Simulation summary

rVV10 predicts that trigonal Br6Ge2Hg (No. 164) has an effective mass of electrons of 0.50 m_0. DFT-PBE predicts that tetragonal HfO6Sr2Ti (No. 123) (remark: doubtful) has an effective mass of electrons of 0.68 m_0. DFT-PBE gives tetragonal O6SnSr2Ti (No. 123) (applied [110]–[001] shear of +6.75%) an effective mass of electrons of 0.41 m_0. DFT-PBE gives a 2D sheet of HfSSe (uniaxially strained by +3.2% along a shortest lattice vector) (remark: doubtful) an effective mass of electrons of 0.40 m_0. DFT-PBE predicts that tetragonal CaO6PbTi2 (No. 99) (uniaxially strained by +1.5% along [110], zero transverse strain) (remark: doubtful) has an effective mass of electrons of 0.92 m_0. DFT-PBE gives monoclinic Ca4O8PbSn (No. 10) an effective mass of electrons of 0.43 m_0. DFT (LDA) predicts that tetragonal O5SbTa (No. 107) has an effective mass of electrons of 0.91 m_0. AM05 predicts that tetragonal HfS3Sr (No. 99) has an effective mass of electrons of 0.24 m_0. DFT-PBE predicts that monoclinic O10Ta3V (No. 6) ((001)-plane biaxial strain: +1%) (remark: doubtful) has an effective mass of electrons of 3.34 m_0. DFT-PBE predicts that tetragonal CuLaOS (No. 129) ((110)-plane biaxial strain: +1.5%) (remark: doubtful: the result may have an error that comes from the set-up or the analysis) has an effective mass of electrons of 0.46 m_0. revTPSS gives triclinic ordered Hf0.75Zr0.25O2 (No. 2) an effective mass of electrons of 1.03 m_0. optB88-vdW predicts that tetragonal NaNbO2S (No. 123) (at a pressure of 10 GPa) (remark: doubtful) has an effective mass of electrons of 0.24 m_0. DFT (LDA) gives trigonal ordered InSe0.75S0.25 (No. 156) (P3m1 atomic arrangement with 0% mixed pairs) (remark: doubtful: the gap is so narrow that the bands may be inverted) an effective mass of electrons of 0.05 m_0. rev-vdW-DF2 gives monoclinic PtS4Sn (No. 10) (in the unit cell of TiPtS4) (remark: doubtful) an effective mass of electrons of 0.70 m_0. DFT-PBEsol predicts that LaYNb2O8 (C2) (+3% biaxial strain in the (010) plane) has an effective mass of electrons of 1.24 m_0. GLLB-SC gives NaMgBO3 (C2/c) (+0.5% uniaxial strain along [100]) an effective mass of electrons of 0.52 m_0.